With r²SCAN + SOC, we obtain for valence-band holes in Sr2InGaO5 (strontium indium gallium oxide) in Cmc21 a S (300 K, doping 1e+18 cm⁻³) of 729 uV/K, a S (300 K, doping 1e+19 cm⁻³) of 530 uV/K, a S (300 K, doping 1e+20 cm⁻³) of 332 uV/K and a S (300 K, doping 1e+21 cm⁻³) of 137 uV/K.
Calculations on hexagonal lithium zinc antimonide with HSE06 yield an optical dielectric constant of 13.7, a RI of 3.71, a double refraction of 0.133, an optical reflectivity at photon energies below Eg of 0.331 and an electronic dipole polarizability of 11.7 Å³ per formula unit.
With r²SCAN+U, we obtain for CaMnGe (calcium manganese germanide) in P4/nmm (remark: without LO-TO splitting) a highest Γ-point phonon frequency of 230 cm-1.
With HSE06, we obtain for SrMnSeO6 in P312 an optical dielectric constant of 3.96, a RI of 1.99, a double refraction of 0.370, an optical reflectivity at photon energies below Eg of 0.110 and an electronic dipole polarizability of 13.4 Å³ per formula unit.
With r2SCAN, we obtain for HfRuTe (hafnium ruthenium telluride) in F-43m (at 600 K) a median phonon mean free path for heat conduction of 23 nm, a median vg (heat carriers) of 2.4 km s⁻¹ and a median phonon scattering time for heat-carrying modes of 8.0 ps.
Calculations on Pr4O4(PO4)Cl in Pmn21 with r2SCAN yield a shortest P–O bond length of 1.54 Å, a shortest Pr–O bond length of 2.35 Å and a shortest O–Cl bond length of 2.99 Å.
With r²SCAN + SOC, we obtain for holes in LiC5H3O2N4·2H2O in P1 (remark: The holes are so heavy that they may hop rather than move in bands, which the calculation assumes) a S (900 K, doping 1e+18 cm⁻³) of 790 uV/K, a S (900 K, doping 1e+19 cm⁻³) of 591 uV/K, a S (900 K, doping 1e+20 cm⁻³) of 392 uV/K and a S (900 K, doping 1e+21 cm⁻³) of 188 uV/K.
With r2SCAN, we obtain for trimagnesium dinitride in R-3c (at 600 K) a 50% quantile of the κL-weighted phonon frequency distribution for a 100 nm grain size of 162 cm-1 and a 90% quantile of the κL-weighted phonon frequency distribution for a 100 nm grain size of 377 cm-1.